Computed values

tetragonal Si5C [No. 119], (001)-plane biaxial strain: +2.25%, cell clamped out of plane by OFR2 => mean density of states in a window of roughly ±0.2 eV centred on E_F 0.032 states/eV per atom, E_strain 12.52 meV per atom, mean in-plane stress σ_∥ (positive = tensile) 5.424 GPa
Fe2Ni [Fd-3m] by r2SCAN => mean density of states in a window of roughly ±0.2 eV centred on E_F 0.596 states/eV per atom, spin polarization P close to the Fermi level -48.23 %, largest on-site spin moment 2.788 μB
orthorhombic TaP2 [No. 71] by HSE06 => mean density of states in a window of roughly ±0.2 eV centred on E_F 0.077 states/eV per atom
tetragonal Ta3Sc2Zn [No. 123] by r2SCAN+SOC => mean density of states in a window of roughly ±0.2 eV centred on E_F 0.838 states/eV per atom
rhombohedral Mo2NiAl3 [No. 166] by PBEsol => mean density of states in a window of roughly ±0.2 eV centred on E_F 0.496 states/eV per atom, Voigt–Reuss–Hill shear modulus 129.2 GPa, E_Hill 315.7 GPa, elastic stiffness coefficient c11 346.3 GPa, elastic stiffness coefficient c12 88.46 GPa, elastic stiffness coefficient c13 106.1 GPa
tetragonal MoCoAl2 [No. 123] by HSE06 (remark: not the ground state; doubtful) => mean density of states in a window of roughly ±0.2 eV centred on E_F 0.551 states/eV per atom, mean Fermi speed 4.053 10⁵ m/s, elastic stiffness coefficient c11 271.2 GPa, elastic stiffness coefficient c12 158.0 GPa, elastic stiffness coefficient c13 139.3 GPa, elastic stiffness coefficient c33 284.2 GPa
cubic VRhSb [No. 216] by optPBE-vdW => mean density of states in a window of roughly ±0.2 eV centred on E_F 0.969 states/eV per atom, mean Fermi speed 1.430 10⁵ m/s, spin polarization P close to the Fermi level 99.92 %, largest on-site spin moment 1.131 μB
Mg4YSc3Ir2 [Amm2], -0.75% biaxial strain in the (010) plane by HSE06 (remark: doubtful) => mean density of states in a window of roughly ±0.2 eV centred on E_F 0.312 states/eV per atom